## cubic lanthanum oxide, interstitial Ta
HSE06 results
remark: a lower state may be missing; spin-orbit coupling matters here, and is left out; less sure for a partly filled d or f shell; r2SCAN misplaces the host's 4f levels; an unsure finite-size correction; a charge may not be stable; the host's gap may be too narrow; this method missed its lab check
(5+/4+) CTL above the VBM: 3.26 eV
(5+/4+) CTL below the CBM: 1.68 eV

## zinc-blende InP [F-43m], Hf migration by the interstitial mechanism, path: the lowest for long-range travel, charge +4
HSE06 results
remark: the same calculation in r2SCAN missed its lab check
lowest eigenvalue of the saddle-point elastic dipole tensor relative to the orientation-averaged ground state (positive for lattice expansion): -3.9 eV
intermediate principal value of the saddle-point elastic dipole tensor relative to the orientation-averaged ground state (positive = expansive): 3.3 eV
largest principal value of the saddle-point elastic dipole tensor relative to the orientationally averaged ground-state dipole tensor (positive for lattice expansion): 3.3 eV

## amorphous indium gallium zinc oxide with an atomic ratio of In:Ga:Zn = 3:2:1, O atom (bonded to 1 Ga and 2 Zn; 3.81 Å from the defect) at an O vacancy holding one H (charge -1; as H on metal; the missing O was bonded to 2 In and 1 Ga; nearest metals Ga at 1.7 Å, In at 1.8 Å, In at 2.2 Å, Ga at 3.1 Å and Ga at 3.4 Å)
LAK on r2SCAN geometries results
remark: such values missed their lab check; a learned potential made the glass; it may ionize in a larger cell; metals trap two of the electrons, and in HSE06 such forms are almost never as stable as charge +1
electric quadrupole coupling constant C_Q of the O-17 nucleus: 4.73 MHz

## amorphous indium gallium zinc oxide with an atomic ratio of In:Ga:Zn = 2:1:1, O atom (bonded to 2 In and 2 Zn; 2.47 Å from the defect) at an O vacancy with one H 2.6 Å away (charge -1; as H on metal; the missing O was bonded to 1 In, 1 Ga and 2 Zn; the metals nearest to the vacant site are Ga at 1.6 Å, In at 1.7 Å, Zn at 2.2 Å, Zn at 2.3 Å and Zn at 3.6 Å)
r2SCAN results
remark: not checked against measurements; a learned potential made the glass; metals trap two of the electrons, and in HSE06 such forms are almost never as stable as charge +1; without the cell's charged background, about 0.2 eV higher per unit of positive charge; with the core hole its sign may differ
initial-state contribution to the O 1s binding energy shift from the average over O atoms in the defect-free film: -0.04 eV
O 1s binding energy shift in the initial-state approximation, relative to the same atom without the defect: -0.33 eV

## the transition state of the gas-phase silylation Sc(Me-amd)3 + SiH4 → Sc(Me-amd)2(SiH3) + HMe-amd, singlet path; HMe-amd: N,N'-dimethylacetamidine, Me-amd: N,N'-dimethylacetamidinate
ωB97X-D3(BJ) results
magnitude of the imaginary wavenumber: 1154 cm-1
Sc–H distance for the extra bond between the two reactants: 2.16 Å
MBO of the extra Sc–H bond between the two reactants: 0.15
total Hirshfeld charge of the reactant 1 fragment: 0.16 e

## reaction Cu(dmap)2* → Cu(dmap)* + dmap* on Al-terminated θ-CuAl2(001), dmap: 1-dimethylamino-2-propoxide
harmonic transition-state theory on optB88-vdW//rev-vdW-DF2 results
remark: the same calculation in rev-vdW-DF2 missed its lab check on barriers; a bond is so stretched that an adsorbate may be little more than its pieces
base-10 logarithm of the forward reaction rate constant in s⁻¹ at 200 °C: 11.0
base-10 logarithm of the forward reaction rate constant in s⁻¹ at 300 °C: 11.3
base-10 logarithm of the forward reaction rate constant in s⁻¹ at 400 °C: 11.5

## molybdenum disilicide (MoSi$_{2}$) [I4/mmm], substrate-free layer, 2.94 nm thick, parallel to the (110) plane, 13 atomic layers, with 5.6 H atoms/nm² adsorbed in an ordered layer on the top face, 300 K, current along [1-1-1]
r2SCAN results
remark: not checked against measurements
ballistic conductance per unit width: 7.74 G₀/nm
specific ballistic conductance G$_{b}$/A: 0.204 ×10¹⁵ S/m²
(G$_{bal}$/A)/(G$_{bal}$/A)_bulk: 1.51
σ/σ$_{bulk}$ in the constant relaxation time approximation with τ = τ$_{bulk}$: 1.01
ballistic conductance normalized to the clean-film value in the same crystallographic direction: 0.959

## reaction AlH(EtCp)* → Al(EtCp)* + H* on Al/Ru-terminated RuAl(110)
optB88-vdW//rev-vdW-DF2 results
remark: the same calculation in rev-vdW-DF2 missed its lab check; an adsorbate's ring lies on the surface, and has nearly left its metal; no saddle, as the path falls straight to the products; the top lies below the separated reactants or products
forward barrier on the proposed reaction coordinate, measured from the adsorbed reactant: -0.11 eV

## β-Si$_{3}$N$_{4}$(0001) with 6.0 NH$_{2}$/nm² and 6.0 NH/nm², band of the N-H stretch of hydrogen-bonded NH bonded to two Si (one mode per cell) at the reacting site after the step N-H* + HfBr4 → N-HfBr3* + HBr, 1.5 nm² cell
PBEsol results
remark: not checked against measurements; the product may have lower forms; rough, from few k-points
IR intensity per cell summed over both in-plane directions: 1700 km/mol

## amorphous indium gallium zinc oxide with an atomic ratio of In:Ga:Zn = 1:1:2, O atom (bonded to 1 Ga and 3 Zn at 1.85 to 2.34 Å), defect-free, quenched sample 7
LAK on r2SCAN geometries results
remark: such values missed their lab check; a learned potential made the glass
electric quadrupole coupling constant C_Q of the O-17 nucleus: 2.99 MHz

## third transition state in the aqueous cleavage of the Si-N bond of SiF2-NH in the ring SiF2NH(SiH2NH)3 (a cluster model of silicon nitride) by acid hydrolysis with H3O⁺, 3 further explicit waters, etchant at 1 mol/L, associative path; at this point: Si-N breaks
ωB97M-V/SMD//B3LYP-D4 results
Si–N(leaving group) Wiberg bond index: 0.20
partial charge on the central Si from IAO population analysis: 1.96 e
IAO charge on the leaving N: -0.99 e

## bare amorphous InGaZnO$_{4}$ plus 3.4 HF/nm², recoil ejection of F from the surface, kick along the outward normal to the F atom, which has 1 F-In bond to the surface and lies 0.90 Å below the highest atom, 1.16 nm² cell at 0 K
RPBE on r2SCAN geometries results
remark: not checked against measurements; a learned potential made the glass
vertical dissociation energy for removing a neutral fluorine atom at fixed geometry: 4.88 eV

## vitreous Na$_{2}$Si$_{2}$O$_{5}$, reaction Na-O + NH3 → Na-NH2 + H-O of one molecule with one Na-O bond, at one 2.2 Å bond picked for a low transition state and for a low product, with the attacked Na bonded to 3 O, and the leaving O to 1 Si and 2 Na at angles of 87° and 145° to the bond, at the transition state
r2SCAN+rVV10 results
remark: a learned potential made the glass; other bonds change too
imaginary wavenumber ν̃‡ with the spectator glass atoms fixed: 210 cm-1
internuclear distance r between the attacked sodium and the leaving oxygen: 4.46 Å
Na···N separation of the attacked centre and the guest molecule's N: 2.38 Å
r(N_mol···H_transferred): 3.56 Å
O(leaving)–H(transferred) distance: 0.97 Å

## amorphous Ga-Zn-O with Ga:Zn = 1:2, Zn atom (bonded to 3 O; to 4 O without the defect; 2.28 Å from the defect) at an O vacancy holding two H (charge 0; as two H on metals; the missing O was bonded to 4 Zn; nearest metals Zn at 1.6 Å, Zn at 1.8 Å, Zn at 2.3 Å, Zn at 2.6 Å and Zn at 3.4 Å)
LAK on r2SCAN geometries results
remark: such values missed their lab check; a learned potential made the glass
⁶⁷Zn quadrupolar coupling constant C_Q: 46.2 MHz

## monolayer WS$_{2}$, one impact of a neutral 25 eV Ar atom, incident along the normal, aimed at a point 0.1 Å from the highest atom, which is S, on a line that passes 0.10 Å from S at the top and 1.73 Å from W 1.6 Å below the top, slab at 0 K
PBEsol on r2SCAN geometries results
remark: not checked against measurements; one trajectory, not a mean
post-impact energy of the relaxed slab and all species leaving it, kinetic energy excluded, with respect to the original slab and the isolated projectile: 7.47 eV

## monolayer MoS2, with one top S in 16 missing, reaction ZnEt2 → ZnEt* + Et* (dissociative adsorption), 1.40 nm² cell
rev-vdW-DF2//r2SCAN+rVV10 results
remark: not checked against measurements; a structure isn't fully relaxed
reaction energy ΔE, separated reactants → product: 0.64 eV

## the gas-phase protolysis Ga(C2H5)2F + HF → Ga(C2H5)F2 + C2H6
PW6B95-D3(BJ)//ωB97X-D3(BJ) results
remark: the same calculation in ωB97M-V missed its lab check on activation energies
enthalpy of activation at 298 K (singlet pathway, from separated reactants): 25.3 kJ/mol

## zincblende zinc sulfide [F$\bar{4}$3m], sulfur divacancy ($\mathrm{V_{S}}$–$\mathrm{V_{S}}$), charge +2
r2SCAN results
remark: such values missed their lab check, which had only other elements
S 2p binding-energy shift from the defect-free crystal in the initial-state approximation (average of 2 atoms 4.5 Å from the defect center): 0.57 eV
defect-induced change in the 2p binding energy of one zinc atom 4.7 Å from the center of the defect (initial-state model, relative to the perfect crystal): 1.27 eV
defect-induced change in the 2p binding energy of one sulfur atom 5.0 Å from the center of the defect (initial-state model, relative to the perfect crystal): 0.56 eV

## dissociation of adsorbed CH$_{3}$NH to adsorbed CH$_{3}$N and H on Sc/Si-terminated ScSi(010) (unit cell with c < a < b)
rev-vdW-DF2 results
length of the breaking N-H bond in the transition state: 1.57 Å
rigid-slab imaginary frequency at the first-order saddle point, given as a positive number: 1150 cm-1
transition-state net Bader charge of the adsorbate: -1.25 e
ZPE correction to the forward barrier: -0.21 eV

## amorphous indium gallium zinc oxide with an atomic ratio of In:Ga:Zn = 1:3:6, Zn atom (bonded to 4 O; 3.97 Å from the defect) at interstitial H (charge -1; as a hydroxyl; nearest metals Ga at 2.5 Å, Zn at 2.7 Å, Ga at 2.8 Å, Zn at 2.9 Å and In at 2.9 Å)
HSE06 on r2SCAN geometries results
remark: such values missed their lab check; a learned potential made the glass; metals trap two of the electrons, and in HSE06 such forms are almost never as stable as charge +1; includes a lasting rearrangement of the glass; the sign means little, as η is near 1
⁶⁷Zn quadrupolar coupling constant C_Q: -10.3 MHz

## α-cristobalite SiO$_{2}$(101) surface with 4.9 single silanol groups per nm², band of the rock of CH3 bonded to N (the 3rd highest in wavenumber of 4 such; 5 modes per cell) at the reacting site after the step O-SiMe3* + SiH(NMe2)3 → O-SiH(NMe2)2* + SiMe3(NMe2) (earlier: SiMe3(NMe2) binds at O-H and loses NMe2 as HNMe2), 1.6 nm² cell
r2SCAN+rVV10 results
remark: such values missed their lab check in r2SCAN+rVV10; the product may have lower forms
harmonic band position averaged over modes with intensities as weights: 1133 cm-1
harmonic frequency with H replaced by D: 868 cm-1

## vitreous GeS$_{2}$, reaction S-S + HBr → S-Br + H-S of one molecule with one S-S bond, mean over 3 typical bonds
r2SCAN+rVV10 results
remark: this method missed its lab check on reaction energies; a learned potential made the glass; many such bonds gave no path
energy of reaction from the separated gas molecule and glass, negative when energetically favored: 0.37 eV

## AlN(0001), with three F for every four top Al atoms, reaction Al(OCH3)2* + F* + CH3OH(g) → Al(OCH3)3* + HF(g) at a top Al atom (originally bonded to 3 N and 3 F), 1.33 nm² cell
rev-vdW-DF2//r2SCAN+rVV10 results
remark: not checked against measurements; a state may be metastable; the polar slab has an unscreened field
reaction energy for uptake of the ligand: 0.09 eV

## rutile tin dioxide [P4$_{2}$/mnm], substitutional Au on the Sn site, net spin 0 μB at charge +1 and 1 μB at charge 0
DD-r2SCAN results
remark: such values missed their lab check
reorganisation energy λ for q = +1, starting at the q = 0 equilibrium geometry: 1.20 eV
dimensionless Huang–Rhys coupling constant S for the defect relaxing in charge state +1 from its charge 0 geometry: 20
ħω_eff, charge state q = +1, along the +1/0 configuration coordinate: 55 meV
reorganisation energy λ for q = 0, starting at the q = +1 equilibrium geometry: 1.24 eV
dimensionless Huang–Rhys coupling constant S for the defect relaxing in charge state 0 from its charge +1 geometry: 24
ħω_eff, charge state q = 0, along the +1/0 configuration coordinate: 47 meV